Calculated properties

compound	symmetry	case	functional	remark	electron effective mass [m0]	measured
HfSnS4	P-3m1	-	LDA	-	0.43	-
K4HfCO6	Imm2	-	PBEsol	-	0.55	-
ordered Ba0.5Sr0.5TiO3	P4/mmm	-	r²SCAN	-	0.61	-
scandium mononitride	P63/mmc	-	LDA	doubtful: the gap is so narrow that the bands may be inverted	0.31	-
lithium aluminum bromide	Cmmm	-	LDA (VWN)	-	0.31	-
GeSi5N8	Pm	-3.6% biaxial strain in the (001) plane, other dimensions held	GFN1-xTB (tight binding)	-	0.77	-
ordered Y3Sc0.5In0.5N4	C2/m	+1.5% uniaxial strain along [001]	PBE	-	0.26	-
ordered Mg0.25Zn0.75O	R3m	-3% uniaxial strain along [1-100], other dimensions held	PBEsol	-	0.19	-
InAl5P6	Cm	-	PBE	doubtful	0.35	-
YInGa4Al2N8	Pm	+1.2% uniaxial strain along [100]	PBEsol	-	0.19	-
β-gallium(III) nitride	-	-	r²SCAN	-	0.16	electron mass 0.15 m_e (zincblende)
ordered Mg0.5Zn0.5Cl2	Cmmm	-	PBE+D3	-	0.35	-
ordered Sn0.5Si0.5O2	P321	-	r²SCAN	-	0.53	-
ordered Hf0.25Zr0.25Ti0.5O2	Pm	-	PBE	-	1.05	-
ScGaO3	R32	at 4 GPa	PBEsol+D3(BJ)	-	0.48	-
Ba2SrTi3O9	P4mm	-	PBE	-	0.64	-
SnSiGeO6	P1	-4.5% biaxial strain in the (001) plane, other dimensions held	r²SCAN	-	0.45	-
WMoO6	Amm2	+1.5% uniaxial strain along [010]	PBE	-	0.49	-
BaSrHf2O6	P4/mmm	-3% biaxial strain in the (110) plane	PBEsol	-	0.43	-
TlGaSeTe	Fmmm	+2% uniaxial strain along [100], other dimensions held	PBE	-	0.47	-
ordered Mg0.5Zn0.5Se	P3m1	-	PBE	-	0.14	-
monoclinic silver orthovanadate	-	-1.5% biaxial strain in the (001) plane	PBE	-	1.42	-
brannerite-type cadmium metavanadate	C2/m	+2% biaxial strain in the (010) plane	AM05	-	1.65	-
Sn2PtS6	P-3m1	-	LDA	-	0.40	-